* Tl₂VO₄(AsO₄) (#38): r2SCAN+rVV10 static permittivity behind the polarons 11.6, mean energy of the longitudinal polar phonons 49 meV